Computed values

LaCdO (102) [P4/nmm, No. 129]; DFT-r2SCAN; work function Φ 2.53 eV
BaIn [Cmcm], (010) surface; DFT-r2SCAN; work function Φ 2.14 eV
LaHo₂Si₄ (110) [Immm, No. 71]; DFT-r2SCAN; work function Φ 3.60 eV
YMnB (131) [Cmcm, No. 63]; DFT-r2SCAN; work function Φ 2.76 eV
beta-magnesium silver antimonide (110); DFT-r2SCAN; work function Φ 4.23 eV
Zr₄PTe₅ (001) [C2/m, No. 12]; DFT-r2SCAN; work function Φ 5.11 eV
Eu2Zn2P3 [C2/m], (100) surface; r2SCAN+rVV10; work function Φ 4.09 eV
Ti₂CuGa (211) [P4/mmm, No. 123]; DFT-r2SCAN; work function Φ 3.97 eV